crystal; case; method; remark; result
O-site vacancy in an amorphous InGaZnO₄ model cooled at 270 K/ps; sample #8 (168 atoms), Fermi level at the CBM, relative to ½O₂; HISS; "a learned potential made the glass; not checked against measurements"; formation energy of the most favorable site in the 0 charge state 2.93 eV
interstitial H in non-crystalline Ga-Zn oxide of metal ratio Ga:Zn = 1:5; sample #3 (150 atoms), Fermi level at the CBM, relative to ½H₂; HISS; "a learned potential made the glass; not checked against measurements"; "formation energy of the most favorable site in the +1 charge state -0.42 eV; formation energy E_f at the most favorable site for charge -1, with the -1 state restricted to the hydride 0.14 eV; formation energy of a hydroxyl with two nearby trapped electrons at the most stable site in charge state -1 0.04 eV"